BBr$_3$ + BH$_3$ → BHBr$_2$ + BH$_2$Br ligand-exchange transition state in the gas phase, singlet pathway, elementary step 1 of 2 / ωB97X-D3(BJ) / r(B–Br) for the bond made in the reaction 2.45 Å / B–Br Mayer BO (bond made in the reaction) 0.36
gaseous BBr3(NH3) / PBE0-D3(BJ) / B-Br bond length (central atom to ligand) 1.992 Å / B-N bond length (central atom to ligand) 1.600 Å / IAO atomic charge at the B centre 0.01 e / QTAIM charge on the central B 1.67 e
gaseous BBrI2⁻, doublet, anion of: bromodiiodoborane / ωB97X-D3(BJ) / R_B–Br 1.988 Å / center–ligand internuclear distance R(B–I) 2.206 Å / Br–B–I angle 113 degrees / θ_I-B-I 113 degrees
the transition state of the gas-phase ligand exchange BBr3 + Zn(C2H5)2 → BBr2CH2CH3 + Zn(C2H5)Br, singlet path / ωB97X-D3(BJ) / length of the breaking B–Br bond 1.94 Å / breaking-bond B-Br MBO 1.20 / length of the breaking Zn–C bond 2.01 Å / breaking-bond Zn-C MBO 0.84 / B-C distance (forming bond) 2.60 Å / Mayer bond order between the bond-forming B and C atoms 0.17